Q: What does MACE-MPA-0 (machine-learned potential) give for MgLaPd2Ge (space group I-4m2)?
A: The bulk modulus is 75 GPa.

Task: estimate the PET-OMAD-S (machine-learned potential) result for Ca2LaSe3 (space group Immm).
Answer: bulk modulus 55 GPa

Q: What does PET-MAD-S 1.6+D3(BJ) (machine-learned potential) give for HfSn2GeO8 (space group Immm)?
A: The bulk modulus is 216 GPa.

Task: estimate the PET-OMAD-S (machine-learned potential) result for ilmenite-type MgSnO3 (space group R-3).
Answer: bulk modulus 148 GPa

Q: What does DFT (PBEsol) give for TlKHgTe (space group F-43m)?
A: The bulk modulus is 23 GPa.

Task: estimate the PET-OMAD-S (machine-learned potential) result for BaMg4Ga2Sn (space group P4/mmm).
Answer: bulk modulus 39 GPa

Task: estimate the DFT (PBEsol) result for YCd2PO6 (space group R-3).
Answer: bulk modulus 187 GPa

Q: What does DFT (r2SCAN) give for SnHf2SiO8 (space group Cmmm)?
A: The bulk modulus is 242 GPa.

Q: What does PET-OMat-S (machine-learned potential) give for ScLaSi2 (space group Amm2)?
A: The bulk modulus is 75 GPa.

Q: What does SevenNet-0 (machine-learned potential) give for NbVRh2Pt2Zn2 (space group C222)?
A: The bulk modulus is 182 GPa.

Task: estimate the DFT (PBEsol) result for Cd2GeSiP4 (space group I-4).
Answer: bulk modulus 78 GPa

Q: What does SG4 give for MgLaScIn (space group F-43m)?
A: The bulk modulus is 54 GPa.

Q: What does DFT (PBEsol) give for SrCoF6 (space group R-3m) (remark: doubtful)?
A: The bulk modulus is 63 GPa.

Q: What does DFT (PBEsol) give for Y2ScInN4 (space group Cmmm)?
A: The bulk modulus is 177 GPa.

Task: estimate the PET-OMAD-S+D3(BJ) (machine-learned potential) result for Cs2SiClBr5 (space group I4mm).
Answer: bulk modulus 16 GPa

Task: estimate the DFT (PBEsol) result for AgAu5Cd2 (space group I4/mmm).
Answer: bulk modulus 141 GPa

Task: estimate the PET-OMAD-S (machine-learned potential) result for MgZn3STeSe2 (space group Pmm2).
Answer: bulk modulus 56 GPa

Task: estimate the DFT (PBEsol) result for Ta4Nb2Mo5W (space group I4/mmm).
Answer: bulk modulus 245 GPa

Q: What does PET-OMAD-S (machine-learned potential) give for NbPd2 (space group Immm)?
A: The bulk modulus is 203 GPa.

Q: What does DFT (PBEsol) give for CaVSb2 (space group R3m) (remark: doubtful: it relaxed to a cell whose proportions differ from the given one's by over 8%)?
A: The bulk modulus is 58 GPa.

Task: estimate the DFT (PBEsol) result for Li2InGaO4 (space group I-4).
Answer: bulk modulus 82 GPa

Task: estimate the DFT (r2SCAN) result for Ag2SiTe3 (space group P2_1/c).
Answer: bulk modulus 30 GPa

Task: estimate the DFT (PBEsol) result for CdSe (space group Cmc2_1).
Answer: bulk modulus 52 GPa
When CdSe (P63mc) is measured, the bulk modulus is 55 GPa.

Q: What does EAM (force field) give for Ni2Pt2Al (space group C2/m)?
A: The bulk modulus is 180 GPa.